Calculated properties

Calculations on an O atom (bonded to 2 In and 1 Ga at 1.83 to 2.09 Å) in amorphous In-Ga-Zn oxide (In:Ga:Zn = 2:3:1) (defect-free, quenched sample 5) with HSE06 on r2SCAN geometries (remark: such values missed their lab check; a learned potential made the glass) yield a quadrupole coupling C_Q of ¹⁷O of 5.62 MHz.
Calculations on the Ir(CH₂CHCH₂)(CO)₃/O₂ thermal ALD process for Ir on Ir(100) (doses: 10 Pa for 2 s then 100 Pa for 10 s, with 5 s purges) with a mean-field microkinetic model on RPBE//rev-vdW-DF2 (worse than guessing on published processes) (remark: this model missed its lab check; the precursor already loosens a ligand as it lands; the model has no sink for the precursor's carbon, so any that stays limits growth; etching, with solid C favoured; that may be false, as this functional puts deposition too far uphill; etching may be this functional's error) yield a net Ir growth per cycle (100 °C) of -20000 atoms/nm².
Calculations on an O atom (bonded to 2 In and 1 Ga at 1.83 to 2.16 Å) in amorphous In-Ga-O with In:Ga = 2:1 (defect-free quenched configuration #5) with HSE06 on r2SCAN geometries (remark: such values missed their lab check; a learned potential made the glass) yield a quadrupole coupling C_Q of ¹⁷O of 5.56 MHz.
Calculations on a Sb atom (in C5H14OSbSeSi; bonded to O and Se, and to O of the surface) of the adsorbed product of the step O-Sb(OEt)2* + Se(SiMe3)2 → O-Sb(OEt)(Se(SiMe3))* + SiMe3(OEt) (earlier: Sb(OEt)3 binds at O-H and loses OEt as EtOH) on α-cristobalite SiO₂(101) surface with 4.9 single silanol groups per nm² (surface concentration Γ = 0.61 nm⁻²) with r2SCAN on r2SCAN+rVV10 geometries (remark: the product may have lower forms; less sure, as electrons probably drifted into a level that the hole pulls down) yield a Bader charge of Sb (with the core hole, counting its charge) of 1.83 e and an adsorbate's gain of Bader electrons with the core hole (which overstates the charge transfer) of 0.21.